{"compound": "elementary step CH3CHC(O)CHCCC* + * → CH2CHC(O)CHCCC* + H* on Ir(211)", "method": "rev-vdW-DF2", "remark": "not checked against measurements", "ΔE_rxn (species adsorbed separately) [eV]": -0.51}
{"compound": "Ta segregated to the Σ7 (21-30)[0001] symmetric tilt GB in hexagonal close-packed Ru", "system": "on Ru sites, solute coverage 3.28 atoms/nm²", "method": "PBEsol + Landauer transport", "remark": "the same calculation in r2SCAN missed its lab check on pure metals' clean boundaries; may not be converged", "ΔRA relative to the clean boundary [fΩ m²]": 0.092, "area-specific resistance [fΩ m²]": 0.671, "average electron reflection coefficient [%]": 49.4, "ballistic Landauer conductance per unit area [×10¹⁵ S/m²]": 0.7364}
{"compound": "CH3C(CH2)CH3(ads) on Mo(321)", "method": "RPBE//rev-vdW-DF2", "remark": "the same calculation in rev-vdW-DF2 missed its lab check on binding energies", "harmonic Gibbs free energy of adsorption at 10 Pa and 200 °C [eV]": 0.45, "harmonic Gibbs free energy of adsorption at 10 Pa and 300 °C [eV]": 0.70, "harmonic Gibbs free energy of adsorption at 10 Pa and 400 °C [eV]": 0.96}
{"compound": "baddeleyite-type hafnium(IV) oxide", "system": "Pd dopant on a Hf site (Pd_Hf), μ_tot(q = -1) = 1 μB, μ_tot(q = -2) = 0 μB, q = -2 in a metastable atomic configuration", "method": "HSE06", "remark": "a lower electronic state was found; the host also self-traps holes; such energies were too low in their lab check", "vertical emission energy for radiative hole capture at charge state -2 [eV]": 2.27, "vertical photoionization energy for hole emission from charge state -1 [eV]": 4.44}
{"compound": "carbon-doped oxide (SiCOH) with one CH3 per Si (amorphous Si22C22O33H66 model)", "system": "reaction Si-O + HF → Si-F + H-O of one molecule with one Si-O bond, one bond chosen as representative, 1.63 Å long, coordination 3 O + 1 C at the attacked Si and 2 Si at the leaving O, angle at that O 133°", "method": "r2SCAN+rVV10", "remark": "this method missed its lab check on reaction energies; the glass is a bond-switching model", "reaction energy relative to the gas-phase molecule and the pristine glass (negative = exothermic) [eV]": -0.40}
{"compound": "threefold-coordinated Si atom with one dangling bond and three C neighbours, near the interface between SiO2 and 4H-SiC(1-100)", "system": "0.2 Å into the 4H-SiC from interface 1, total charge 0, reaction: Si• + H2 → Si-H + H", "method": "LC-ωPBE", "remark": "one path at one site in one model; the end was held apart, and is no minimum; the same calculation in HSE06 missed its lab check", "final-state energy relative to the isolated neutral dangling bond and gas-phase H2 [eV]": 0.94}
{"compound": "elementary step CH2C(O)CHC(CH)O* + * → CH2C(O)CHC(C)O* + H* on Co(0001)", "method": "optB88-vdW//rev-vdW-DF2", "remark": "the same calculation in rev-vdW-DF2 missed its lab check", "activation energy from the adsorbed reactant [eV]": 0.66}
{"compound": "tetragonal (P42/nmc) ZrO2 with Gd on 12.5% of the cation sites and Nb on 12.5% of the cation sites", "system": "stress-free, one quasi-random Zr24Gd4Nb4O64 cell", "method": "r2SCAN+rVV10", "remark": "not checked against measurements", "shortest pseudocubic lattice parameter [Å]": 5.122, "second-longest pseudocubic lattice parameter [Å]": 5.137, "longest pseudocubic lattice constant [Å]": 5.210}
{"compound": "TaAs", "space_group": "I41md", "system": "free-standing 0.67 nm thick (112) film, 6 atomic layers, unlike faces with the top one Ta-terminated", "method": "RPBE on rescaled r2SCAN geometries", "remark": "functionals differ widely on its moments", "electronic density of states at the Fermi energy, N(EF) [states/(eV atom)]": 0.669}
{"compound": "one Ta atom adsorbed on 6% biaxially tensile-strained free-standing monolayer h-BN with a single B vacancy", "method": "r2SCAN+rVV10", "remark": "not checked against measurements", "cross-layer diffusion barrier starting at the landing site [eV]": 0.03}
{"compound": "HexSH adsorbed on hydroxylated monoclinic ZrO2(-111), with 4.5 bridging OH per nm²", "system": "undissociated, 0.75 molecules/nm²", "method": "r2SCAN+rVV10", "remark": "at best metastable, as a reacted form is lower in r2SCAN+rVV10", "total Bader charge summed over the adsorbate atoms, net of nuclear charge [e]": 0.03, "adsorbate-induced shift of the vacuum level [eV]": -0.31}
{"compound": "gas-phase dissociation RhCp(CO)2 → RhCp(CO) + CO", "method": "PBE0-D3(BJ)//ωB97X-D3(BJ)", "remark": "not checked against measurements; a ground state's spin is unsure", "dissociation energy at 0 K [eV]": 2.44}
{"compound": "Sc-doped wurtzite AlN with Sc on 25% of cation sites", "system": "(0001) film, 0% biaxial strain, one Al36Sc12N48 SQS, single-domain", "method": "r2SCAN+rVV10", "remark": "not checked against measurements", "d33,f (clamped film, out-of-plane) [pm/V]": 9.06}
{"compound": "the reactant complex of the gas-phase ligand exchange Pt(acac)2 + AlH3 → PtH(acac) + AlH2(acac)", "system": "singlet; acac: acetylacetonate", "method": "ωB97X-D3(BJ)", "relative entropy at 298 K and 1 bar (vs. separated reactants) [J/(mol K)]": -134.9, "net charge of the first reactant fragment from Hirshfeld population analysis [e]": 0.35}
{"compound": "free pair of neutral iridium and mercury atoms", "system": "energies in the center-of-mass system, collision at zero impact parameter, lowest state found", "method": "scalar-relativistic PBE0", "remark": "not checked against measurements", "turning-point distance for a collision energy of 300 eV [Å]": 1.033, "turning-point distance for a collision energy of 1000 eV [Å]": 0.788, "turning-point distance for a collision energy of 3000 eV [Å]": 0.594}
{"compound": "Ti2Rh", "space_group": "I4/mmm", "system": "r2SCAN structure", "method": "r2SCAN + Boltzmann transport with a constant mean free path", "remark": "not checked against measurements", "transverse ordinary magnetoresistance Δρ/ρ0 (three-axis mean, B × mean free path = 100 T·nm) [%]": 0.44, "transverse ordinary magnetoresistance Δρ/ρ0 (three-axis mean, B × mean free path = 1000 T·nm) [%]": 19, "longitudinal orbital magnetoresistance Δρ/ρ at Bℓ = 100 T nm, averaged over three axes [%]": 0.22, "longitudinal orbital magnetoresistance Δρ/ρ at Bℓ = 1000 T nm, averaged over three axes [%]": 11}
{"compound": "gaseous ReF5", "system": "name: rhenium pentafluoride", "method": "ωB97X-D3(BJ)", "zero-point energy [eV]": 0.309, "harmonic frequency of the softest vibrational mode [cm^-1]": 155, "largest harmonic wavenumber [cm^-1]": 768}
{"compound": "molecular O2 interstitial defect in a-InGaZnO4", "system": "at a site next to a void, relaxing in charge state 0 to triplet O2 with one O–In bond of 2.62 Å and the other O not bonded to any metal", "method": "r2SCAN", "remark": "a learned potential made the glass; not checked against measurements, and a related check on crystals missed; one site in one model; includes a lasting rearrangement of the glass", "trap depth Ec − Et (0/2-) [eV]": 0.56, "trap depth Ec − Et (-/2-) [eV]": 0.66}
{"compound": "c-elemental silicon", "system": "In-vacancy complex (In_Si–V_Si), charge -2, spin 1/2, about C2h symmetry, nucleus: In with 6 Si at 2.81 to 2.83 Å, part of the defect, 2.83 Å from the atom with the most spin", "method": "PBEsol on HSE06 geometries", "net spin within the atom's Voronoi cell [electrons]": 0.014}
{"compound": "H⁺ fragment ion production via e⁻ + AsH2(NCO) → AsH(NCO) + H⁺ + 2e⁻ in the gas phase", "method": "PBE0-D3(BJ)//ωB97X-D3(BJ)", "remark": "not checked against measurements", "thermochemical onset at 0 K [eV]": 16.46}
{"compound": "a-Si3N4 with 4.3 NH2/nm² and 4.3 NH/nm²", "system": "reaction RuO4 → RuO4* (in which the surface's Si-N bond parts) at a full inhibitor layer of acetylacetone (enol) (bound by Hacac + NH2* → C5H7O2* + NH3; 3.4 per nm²), lateral cell area 1.16 nm², under 10 Pa of gas", "method": "transition-state theory on r2SCAN+rVV10", "remark": "not checked against measurements; from a constrained structure, not a true saddle; its edge-sharing tetrahedra may be unusually reactive; one patch of a glass that a learned potential made; the slab has a lower form; with estimated vibrations", "log10(A / s⁻¹) for the reaction from the adsorbed state at 250 °C": 12.3, "common logarithm of the forward reaction rate coefficient (per second, from the adsorbed state) at 250 °C": -14.6}
{"compound": "amorphous multicomponent oxide with In, Ga and Zn cations in a mole ratio of 5:1:3", "system": "In atom (bonded to 5 O at 2.08 to 2.24 Å), defect-free, melt-quenched sample 3", "method": "LAK on r2SCAN geometries", "remark": "such values missed their lab check, which had only other elements; a learned potential made the glass", "¹¹⁵In NQCC (C_Q) [MHz]": -196}
{"compound": "amorphous TiN with one added Ta atom", "system": "largest interstitial voids as initial sites, relaxed, arithmetic mean over sites", "method": "r2SCAN", "remark": "not checked against measurements; a learned potential made the glass", "solution energy with bulk tantalum as the reference state [eV]": -0.09}
{"compound": "Ru2Al3", "space_group": "I4/mmm", "system": "O diffusing interstitially, along the fastest axis, which lies in the (001) plane, O2 pressure of 1 bar, dilute-solution approximation, ignoring compound phases", "method": "r2SCAN + harmonic transition-state theory", "remark": "not checked against measurements; beyond the dilute limit, so only a formal value", "log₁₀[Φ/(atoms m⁻¹ s⁻¹)] at 100 °C": 28.8, "log₁₀[Φ/(atoms m⁻¹ s⁻¹)] at 400 °C": 23.9, "log₁₀[Φ/(atoms m⁻¹ s⁻¹)] at 800 °C": 21.7}
{"compound": "bare RuO2(110)", "system": "reaction SiMe3(NMe2) → SiMe3* + NMe2* (dissociative adsorption), 1.18 nm² cell", "method": "r2SCAN+rVV10", "remark": "not checked against measurements; r2SCAN+rVV10's magnetism here may be an artefact", "adsorption energy before reaction, E(adsorbed) − E(separated) [eV]": -1.83, "overall reaction energy, from the separated reactants to the product [eV]": -3.30}
{"compound": "aqueous-phase Si–O bond scission in the SiO2 cluster model SiF3-OSi(OH)3 by HF in the presence of acetic acid", "system": "associative reaction path, 1 M etchant as a preformed complex, 3 added explicit waters", "method": "ωB97M-V/SMD//B3LYP-D4", "remark": "this method missed its lab check; the change with temperature is unreliable", "activation free energy at 80 °C (largest rise from the reactants or any earlier minimum) [kJ/mol]": 37.3, "log10 of the Eyring rate constant per bond (s⁻¹) at 80 °C and 1 M preassociated etchant": 7.4}
{"compound": "bare TiN(100) surface", "system": "reaction TiCl4 → TiCl3* + Cl* at a full inhibitor layer of butanethiol (bound by BuSH → C4H9S* + ½ H2; 5.6 per nm²), lateral cell area 1.78 nm², under 10 Pa of gas", "method": "transition-state theory on r2SCAN+rVV10", "remark": "not checked against measurements; from a constrained structure, not a true saddle; other bonds change too; the inhibitors move aside, over an unknown barrier; the product can fall back, so it assumes a further step that takes 1 s; the reference layer relaxed to a lower form; the top may be a constrained point on the way into the layer; with estimated vibrations", "log10 of the site-normalized net reaction rate in s⁻¹ at 150 °C, with competing channels neglected": -28.6, "log10 of the site-normalized net reaction rate in s⁻¹ at 250 °C, with competing channels neglected": -23.2, "log10 of the site-normalized net reaction rate in s⁻¹ at 350 °C, with competing channels neglected": -20.8}
{"compound": "theta-aluminum(III) oxide", "system": "F–vacancy complex (F_O–V_O), charge-state-specific ground-state geometry", "method": "HSE06", "remark": "the supercell may bias an open shell's anisotropy; not checked against measurements", "change in defect formation energy at -1.5% volumetric strain under hydrostatic deformation, charge state 0 [meV]": 20, "change in defect formation energy at +1.5% volumetric strain under hydrostatic deformation, charge state 0 [meV]": -28, "E_form(ε_biax = -2%) − E_form(ε_biax = 0), (001) plane, q = 0 [meV]": -113, "strain-induced shift in formation energy for charge state q = 0, uniaxial stress along [100], ε = -1% [meV]": 14, "strain-induced shift in formation energy for charge state q = 0, uniaxial stress along [100], ε = +1% [meV]": -17}
{"compound": "gaseous Pt(MeCp)(CH3)3", "method": "ωB97M-V//PBE0-D3(BJ)", "multiplicity of the electronic ground state": 1}
{"compound": "*SiCl3I → *SiCl3 + *I on CoSi2(111) (Si-terminated)", "method": "RPBE//rev-vdW-DF2", "energy of the activated complex relative to the reactant in the gas phase [eV]": 1.01}
{"compound": "adsorbed CH3CHCHC(CH3)O on Al/Sc-terminated Al3Sc(111)", "method": "rev-vdW-DF2", "adsorption zero-point energy difference, adsorbed minus free state [eV]": 0.01, "q_Bader(ads) [e]": -1.59, "ΔΦ_ads at an area of 1.16 nm² per adsorbate [eV]": -0.68, "maximum harmonic vibrational wavenumber of the adsorbate [cm^-1]": 3056}
{"compound": "Ru substituting for Ta in amorphous Ta39Al14N47", "system": "mean value over the sites sampled", "method": "PBEsol on r2SCAN geometries", "remark": "not checked against measurements; a learned potential made the glass; some hops don't start from their lowest state; sites were chosen for an easy hop of the host's atom", "attractive interaction energy with a neighbouring Ta vacancy (negative if repulsive) [eV]": -0.48, "vacancy exchange barrier with a neighboring Ta vacancy [eV]": 1.14, "difference in vacancy-mediated diffusion activation energy from Ta self-diffusion, taken as barrier difference less vacancy binding energy [eV]": 0.07}